Within PET-OMat-S (machine-learned potential), a (11-20) slab of WC-type VN in P-6m2 (film thickness 9.5 Å) is found to have a surface energy of 3.11 J/m².

Within DFT (r2SCAN), a (010) slab of In<sub>2</sub>AlP<sub>2</sub>Sb in Imm2 (film thickness 6.4 Å) is found to have a surface energy of 0.72 J/m².

Within DFT (PBE), a (100) slab of lithium carbide (LiC) in Immm (film thickness 7.3 Å) is found to have a surface energy of 0.47 J/m².

Within DFT (PBEsol), the (10-11) surface of mitrofanovite Pt3Te4 in R-3m (10.3 Å film) (remark: doubtful: it includes the strain energy of another functional's geometry) is found to have a surface energy of 0.96 J/m².

A (001) slab of rock-salt ScP (film thickness 8.0 Å) was studied in BLYP (remark: doubtful: it includes the strain energy of another functional's geometry), where its surface energy equals 0.50 J/m².

Within BLYP, the (100) surface of TiO2(B) in C2/m (11.7 Å film) (remark: doubtful: it includes the strain energy of another functional's geometry) is found to have a surface energy of 0.66 J/m². As measured, TiO2 (rutile, P42/mnm) has a mean surface energy of 2.2 J/m² (anhydrous surface).

Within PET-OMAD-S (machine-learned potential), a (11-20) slab of intermetallic PdAuCuSn<sub>2</sub> in P3m1 (film thickness 8.9 Å) is found to have a surface energy of 0.79 J/m².

A (101) slab of intermetallic Ta<sub>2</sub>Co in I4/mcm (film thickness 9.7 Å) was studied in PET-MAD-S 1.6 (machine-learned potential), where its surface energy equals 2.98 J/m².

The (11-20) surface of CoAg in P-6m2 (8.1 Å film) was studied in EAM (force field), where its surface energy equals 1.25 J/m².

Within DFT (LDA), a (001) slab of delta-TiN (film thickness 19.1 Å) (remark: doubtful: it includes the strain energy of another functional's geometry) is found to have a surface energy of 1.72 J/m².

Within rigid-ion Morse (force field), a (110) slab of magnesium zinc oxide (MgZnO<sub>2</sub>) in P4/mmm (film thickness 10.7 Å) is found to have a surface energy of 1.05 J/m².

Within DFT (LDA), a (100) slab of BCT-ZnO (film thickness 11.2 Å) (remark: doubtful: it includes the strain energy of another functional's geometry) is found to have a surface energy of 0.85 J/m².

Within DFT (PBEsol), a (11-20) slab of 2H-ZnS (film thickness 5.7 Å) is found to have a surface energy of 0.52 J/m².

Within DFT (PBEsol), the (100) surface of CuAlO2 in Pna21 (7.8 Å film) is found to have a surface energy of 1.00 J/m².

Within DFT (PBEsol), a (001) slab of Ga<sub>2</sub>Al<sub>2</sub>SiO<sub>8</sub> in C2/m (film thickness 22.5 Å) (remark: doubtful: it includes the strain energy of another functional's geometry) is found to have a surface energy of 2.02 J/m².

A (100) slab of indium aluminum phosphide (In<sub>4</sub>AlP<sub>5</sub>) in I-4 (film thickness 9.3 Å) was studied in PET-OMAD-S (machine-learned potential), where its surface energy equals 0.96 J/m².

A (100) slab of B19 WIr in Pmma (film thickness 13.3 Å) was studied in PET-MAD-S 1.6 (machine-learned potential), where its surface energy equals 2.89 J/m².

Within WC, a (100) slab of tantalum molybdenum nitride (TaMoN) in P4/nmm (film thickness 7.7 Å) (remark: doubtful: it includes the strain energy of another functional's geometry) is found to have a surface energy of 3.47 J/m².

A (11-20) slab of tantalum tungsten molybdenum nitride (TaW<sub>2</sub>MoN<sub>4</sub>) in P3m1 (film thickness 5.7 Å) was studied in DFT (r2SCAN) (remark: doubtful: it includes the strain energy of another functional's geometry), where its surface energy equals 2.57 J/m².

Within DFT (PBEsol), a (111) slab of antifluorite Li<sub>2</sub>Se in Fm-3m (film thickness 10.3 Å) is found to have a surface energy of 0.33 J/m².

Within PET-OMat-S (machine-learned potential), a (100) slab of MnPBr in Pca2<sub>1</sub> (film thickness 5.8 Å) (remark: not the ground state) is found to have a surface energy of 0.15 J/m².

A (311) slab of bcc V (film thickness 5.0 Å) was studied in DFT (PBE), where its surface energy equals 2.77 J/m². Experiment gives V (bcc, Im-3m) a mean surface energy of 2.5 J/m².

A (11-20) slab of intermetallic LiBaBi in P-6m2 (film thickness 12.1 Å) was studied in PBE+rVV10L (remark: doubtful: it includes the strain energy of another functional's geometry), where its surface energy equals 0.71 J/m².

The (100) surface of SrLaCuO4 in I4mm (7.6 Å film) was studied in DFT (LDA), where its surface energy equals 1.20 J/m².

Within PET-MAD-S 1.6+D3(BJ) (machine-learned potential), a (100) slab of yttrium scandium nitride (YScN<sub>2</sub>) in P4/nmm (film thickness 6.7 Å) is found to have a surface energy of 2.56 J/m².

Within r2SCAN+rVV10+SOC, the (11-20) surface of hexagonal WSi2 in P6222 (5.3 Å film) is found to have a surface energy of 2.55 J/m².

Within RPBE, a (110) slab of intermetallic Fe<sub>3</sub>Sn in Fm-3m (film thickness 4.2 Å) (remark: doubtful: it includes the strain energy of another functional's geometry) is found to have a surface energy of 1.45 J/m².

Within DFT (LDA), the (110) surface of MnCo in Pm-3m (9.9 Å film) (remark: doubtful: it includes the strain energy of another functional's geometry) is found to have a surface energy of 2.92 J/m².

Within MACE-MPA-0 (machine-learned potential), a (11-20) slab of CuPt-ordered GaAlAs<sub>2</sub> (film thickness 12.2 Å) is found to have a surface energy of 0.62 J/m².

A (001) slab of face-centered cubic In (film thickness 9.2 Å) was studied in PET-OMAD-S (machine-learned potential), where its surface energy equals 0.45 J/m². In experiments on In (I4/mmm), the mean surface energy is 0.6 J/m².

A (0001) slab of intermetallic MoSn<sub>2</sub> in P6<sub>2</sub>22 (film thickness 12.3 Å) was studied in optB88-vdW (remark: doubtful: it includes the strain energy of another functional's geometry), where its surface energy equals 1.15 J/m².

A (100) slab of intermetallic WMo<sub>2</sub>Ni<sub>2</sub> in C2/m (film thickness 15.9 Å) was studied in DFT (PBE), where its surface energy equals 2.75 J/m².